Computed values

crystal & symmetry & case & theory & remark & result \\
\hline
Mn$_3$PdPt$_2$Ni$_6$ & C2/m & - & WC & - & density of states N(E) averaged over approximately E$_F$ ± 0.4 eV 1.092 states/eV per atom; DOS spin polarization near E$_F$ 10.91 %; maximum local spin moment 3.392 Bohr magnetons \\
HfNb$_3$Ru$_2$Zn$_2$ & I4mm & - & r²SCAN & - & density of states N(E) averaged over approximately E$_F$ ± 0.4 eV 0.737 states/eV per atom; largest normal-mode wavenumber at the simulation cell's Brillouin-zone center 223.0 cm⁻¹ \\
Hg$_5$AuCu$_2$ & I4/mmm & - & HSE & - & density of states N(E) averaged over approximately E$_F$ ± 0.4 eV 0.271 states/eV per atom; largest normal-mode wavenumber at the simulation cell's Brillouin-zone center 139.6 cm⁻¹ \\
Hf$_3$Zr$_5$S$_4$ & Cm & - & r2SCAN+SOC & - & density of states N(E) averaged over approximately E$_F$ ± 0.4 eV 0.355 states/eV per atom \\
Co$_3$Pt$_6$Ni$_2$Pd & P$\bar{1}$ & - & GGA-PBEsol & - & density of states N(E) averaged over approximately E$_F$ ± 0.4 eV 1.263 states/eV per atom; DOS spin polarization near E$_F$ -57.05 %; Hill-averaged shear modulus G$_H$ 111.5 GPa; E$_{Hill}$ 291.5 GPa; largest normal-mode wavenumber at the simulation cell's Brillouin-zone center 253.2 cm⁻¹; maximum local spin moment 1.969 Bohr magnetons \\
Mg6Cu2AuBi3 & Immm & - & DFT-LDA & doubtful & density of states N(E) averaged over approximately E$_F$ ± 0.4 eV 0.369 states/eV per atom \\
ZrNb2ReS8 & #156 & +1.6% biaxial strain in the (0001) plane & HSE06+D3(BJ) & - & density of states N(E) averaged over approximately E$_F$ ± 0.4 eV 0.303 states/eV per atom; DOS spin polarization near E$_F$ -34.55 %; maximum local spin moment 0.536 Bohr magnetons; energy relative to the unstrained structure 7.656 meV per atom; mean in-plane stress σ$_∥$ (positive = tensile) 4.050 GPa \\
Mg$_2$CdSc$_6$Hg$_3$ & Cmmm & - & r2SCAN+SOC & - & density of states N(E) averaged over approximately E$_F$ ± 0.4 eV 0.870 states/eV per atom \\
Mg$_4$AgPt$_3$Sb$_4$ & P$\bar{4}$3m & - & r2SCAN-L & doubtful & density of states N(E) averaged over approximately E$_F$ ± 0.4 eV 0.318 states/eV per atom; energy relative to the composition-weighted average of MgPtSb and MgAgSb in their F$\bar{4}$3m forms -10.57 meV per atom \\
Y$_6$Co$_4$NiPd & I4/mmm & - & GGA-PBEsol & - & density of states N(E) averaged over approximately E$_F$ ± 0.4 eV 0.617 states/eV per atom; DOS spin polarization near E$_F$ -5.19 %; Hill-averaged shear modulus G$_H$ 43.03 GPa; E$_{Hill}$ 112.1 GPa; largest normal-mode wavenumber at the simulation cell's Brillouin-zone center 201.5 cm⁻¹; maximum local spin moment 0.719 Bohr magnetons \\
La$_6$Te$_4$SO & C2/m & P = 2 GPa & HSE & - & density of states N(E) averaged over approximately E$_F$ ± 0.4 eV 0.434 states/eV per atom \\
LaCuPt$_2$Zn$_2$ & Cccm & - & vdW-DF3-opt1 & - & density of states N(E) averaged over approximately E$_F$ ± 0.4 eV 0.424 states/eV per atom \\
rock-salt HfN & Fm$\bar{3}$m & - & HSE & - & density of states N(E) averaged over approximately E$_F$ ± 0.4 eV 0.249 states/eV per atom \\
Sn$_7$Ge$_4$Si & P3m1 & - & r2SCAN+SOC & - & density of states N(E) averaged over approximately E$_F$ ± 0.4 eV 0.094 states/eV per atom \\
PdPtSb$_2$ & P$\bar{3}$m1 & - & r2SCAN+rVV10 & - & density of states N(E) averaged over approximately E$_F$ ± 0.4 eV 0.456 states/eV per atom \\
Zn$_4$Cu$_4$As$_3$P & I4mm & - & HSE & - & density of states N(E) averaged over approximately E$_F$ ± 0.4 eV 0.187 states/eV per atom \\
Ge$_4$S$_5$Se$_3$ & Pm & using the Pt$_4$S$_5$Se$_3$ cell parameters & DFT-LDA & - & density of states N(E) averaged over approximately E$_F$ ± 0.4 eV 0.256 states/eV per atom \\
Ta3Mo3Al2C4 & P3m1 & - & WC & - & density of states N(E) averaged over approximately E$_F$ ± 0.4 eV 0.573 states/eV per atom \\
NbCuNi$_6$ & Cmmm & - & r2SCAN+rVV10 & - & density of states N(E) averaged over approximately E$_F$ ± 0.4 eV 1.164 states/eV per atom; energy relative to the composition-weighted average of NbNi$_3$ and CuNi$_3$ in their I4/mmm forms 69.45 meV per atom \\
LuScTi$_4$Co$_6$ & I4/mmm & P = 7.5 GPa & vdW-DF & - & density of states N(E) averaged over approximately E$_F$ ± 0.4 eV 0.976 states/eV per atom; DOS spin polarization near E$_F$ 4.19 %; maximum local spin moment 0.455 Bohr magnetons \\
Hf$_4$ZrS$_9$Te & P3m1 & uniaxial strain ε = -1.5% along [11$\bar{2}$0] & r2SCAN+SOC & - & density of states N(E) averaged over approximately E$_F$ ± 0.4 eV 0.164 states/eV per atom \\
Ti$_6$Nb$_3$NiPd$_2$ & Cmmm & +1.12% [100]/[001] shear strain & BEEF-vdW & - & density of states N(E) averaged over approximately E$_F$ ± 0.4 eV 1.094 states/eV per atom; energy relative to the unstrained structure 0.384 meV per atom; τ$_{shear}$ 0.685 GPa \\
Ta$_4$CuAgAl$_6$ & C2/m & - & r2SCAN+rVV10 & - & density of states N(E) averaged over approximately E$_F$ ± 0.4 eV 0.384 states/eV per atom \\
Pt$_8$NiAu & P4/m & - & MS-B86bl & - & density of states N(E) averaged over approximately E$_F$ ± 0.4 eV 1.121 states/eV per atom; DOS spin polarization near E$_F$ -7.76 %; maximum local spin moment 1.124 Bohr magnetons \\